First-principles data

We ran r²SCAN on trigonal Mg3Pb3Se5Te [P3m1] and found that its density is 5.111 g/cm³, its mean distance to the nearest neighbour is 2.720 Å, its lattice constant a is 4.320 Å, its lattice constant c is 24.46 Å and its mean distance from the Pb site to its 4 nearest neighbours is 3.023 Å.

We ran r²SCAN on cubic Sn3AuN [Pm-3m] and found that its density is 9.132 g/cm³, its mean distance to the nearest neighbour is 2.539 Å, its lattice constant a is 4.689 Å and its mean distance from the Sn site to its 2 nearest neighbours is 2.345 Å.

When Ta4Se3S5 [P3m1] is calculated with r2SCAN+D3(BJ), the density is 7.595 g/cm³, the mean distance to the nearest neighbour is 2.494 Å, the lattice constant a is 6.815 Å, the lattice constant c is 6.092 Å and the mean distance from the Ta site to its 6 nearest neighbours is 2.512 Å.

When orthorhombic RhCu2Al3 [Cmmm] is calculated with r²SCAN, the density is 6.606 g/cm³, the mean distance to the nearest neighbour is 2.564 Å, the lattice constant a is 4.134 Å, the lattice constant b is 12.44 Å, the lattice constant c is 3.041 Å and the mean distance from the Rh site to its 12 nearest neighbours is 2.690 Å.

We ran r²SCAN on orthorhombic CuAl5 [Pmmm] and found that its density is 3.647 g/cm³, its mean distance to the nearest neighbour is 2.709 Å, its lattice constant a is 2.771 Å, its lattice constant b is 3.878 Å, its lattice constant c is 8.409 Å and its mean distance from the Cu site to its 12 nearest neighbours is 2.734 Å.

When tetragonal PtIrAl2 [I-4m2] is calculated with r²SCAN, the density is 12.91 g/cm³, the mean distance to the nearest neighbour is 2.583 Å, the lattice constant a is 3.653 Å, the lattice constant c is 8.504 Å and the mean distance from the Ir site to its 12 nearest neighbours is 2.730 Å.

We ran r²SCAN on In4PTe3 [Pm-3m] and found that its density is 6.502 g/cm³, its mean distance to the nearest neighbour is 3.032 Å, its lattice constant a is 6.064 Å, its mean distance from Te to its 6 nearest neighbours is 3.032 Å and its mean distance from P to its 6 nearest neighbours is 3.032 Å.

We ran r²SCAN on trigonal B3PSb2 [P3m1] and found that its density is 5.337 g/cm³, its mean distance to the nearest neighbour is 2.121 Å, its lattice constant a is 3.542 Å, its lattice constant c is 17.58 Å and its mean distance from the B site to its 4 nearest neighbours is 2.180 Å.

We ran r²SCAN on tetragonal Ba2Pb2As2O [I4/mmm] and found that its density is 6.917 g/cm³, its mean distance to the nearest neighbour is 2.793 Å, its lattice constant a is 4.953 Å, its lattice constant c is 16.73 Å and its mean distance from the Pb site to its 2 nearest neighbours is 2.476 Å.

We ran r²SCAN on monoclinic ZnSiGeO5 [C2/c] and found that its density is 4.916 g/cm³, its mean distance to the nearest neighbour is 1.778 Å, its lattice constant a is 6.995 Å, its lattice constant b is 7.969 Å, its lattice constant c is 6.834 Å and its β of the conventional cell is 119.2 °.

When tetragonal CaBeZn2O4 [I-42m] is calculated with HSE, the density is 4.613 g/cm³, the mean distance to the nearest neighbour is 1.818 Å, the lattice constant a is 4.884 Å, the lattice constant c is 7.359 Å and the mean distance from the Ca site to its 4 nearest neighbours is 2.271 Å.

We ran rVV10 on trigonal Zr3S4Te2 [P-3m1] and found that its density is 4.700 g/cm³, its mean distance to the nearest neighbour is 2.665 Å, its lattice constant a is 3.797 Å, its lattice constant c is 18.59 Å and its mean distance from the Zr site to its first shell of neighbours is 2.589 Å.

When orthorhombic AgPdO2 [Pmmm] is calculated with r²SCAN, the density is 7.495 g/cm³, the mean distance to the nearest neighbour is 2.049 Å, the lattice constant a is 3.001 Å, the lattice constant b is 3.351 Å and the lattice constant c is 5.426 Å.

When rhombohedral SbAlF6 [R-3] is calculated with r²SCAN, the density is 4.029 g/cm³, the mean distance to the nearest neighbour is 1.861 Å, the lattice constant c is 13.99 Å and the mean distance from the Sb site to its 6 nearest neighbours is 2.213 Å.

We ran r²SCAN on MgZrPtAg [F-43m] and found that its density is 9.662 g/cm³, its mean distance to the nearest neighbour is 2.858 Å, its lattice constant a is 6.601 Å and its mean distance from the Pt site to its 8 nearest neighbours is 2.858 Å.

We ran r²SCAN on IrCu [R-3m] and found that its density is 16.14 g/cm³, its mean distance to the nearest neighbour is 2.623 Å, its lattice constant a is 2.678 Å, its lattice constant c is 12.72 Å and its mean distance from the Cu site to its 12 nearest neighbours is 2.651 Å.

We ran rVV10 on trigonal WSnSe3Te [P3m1] and found that its density is 7.368 g/cm³, its mean distance to the nearest neighbour is 2.827 Å, its lattice constant a is 3.479 Å, its lattice constant c is 28.68 Å and its mean distance from the Sn site to its 6 nearest neighbours is 3.057 Å.

We ran r²SCAN on orthorhombic TiMo [Cmm2] and found that its density is 7.422 g/cm³, its mean distance to the nearest neighbour is 2.642 Å, its lattice constant a is 3.153 Å, its lattice constant b is 4.646 Å, its lattice constant c is 13.18 Å and its mean distance from the Ti site to its first shell of neighbours is 2.928 Å.

When tetragonal AgInTe2 [P-4m2] is calculated with r²SCAN, the density is 5.836 g/cm³, the mean distance to the nearest neighbour is 2.793 Å, the lattice constant a is 4.547 Å, the lattice constant c is 6.577 Å and the mean distance from the Ag site to its 4 nearest neighbours is 2.780 Å. In the lab, AgInTe2 (chalcopyrite, I-42d) shows a density of 6.12 g/cm³ (X-ray).

When trigonal In3GaB2P6 [P3m1] is calculated with r²SCAN, the density is 4.309 g/cm³, the mean distance to the nearest neighbour is 2.252 Å, the lattice constant a is 3.806 Å, the lattice constant c is 19.09 Å and the mean distance from the P site to its first shell of neighbours is 2.374 Å.

When rhombohedral Mg2BiSbO6 [R-3] is calculated with HSE, the density is 6.297 g/cm³, the mean distance to the nearest neighbour is 2.033 Å, the lattice constant a is 5.506 Å, the lattice constant c is 14.33 Å and the mean distance from the Mg site to its 6 nearest neighbours is 2.158 Å.

We ran r²SCAN on cubic Sc6In2O [Fm-3m] and found that its density is 4.736 g/cm³, its mean distance to the nearest neighbour is 2.428 Å, its lattice constant a is 8.974 Å and its mean distance from the In site to its 12 nearest neighbours is 3.173 Å.

We ran r²SCAN on monoclinic Pb5S2Te3 [C2/m] and found that its density is 7.857 g/cm³, its mean distance to the nearest neighbour is 3.113 Å, its lattice constant a is 7.728 Å, its lattice constant b is 4.461 Å, its lattice constant c is 18.36 Å and its β of the conventional cell is 98.06 °.

We ran GGA-PBEsol on trigonal In4N3P [P3m1] and found that its density is 6.273 g/cm³, its mean distance to the nearest neighbour is 2.203 Å, its lattice constant a is 3.659 Å, its lattice constant c is 12.15 Å and its mean distance from the In site to its first shell of neighbours is 2.193 Å.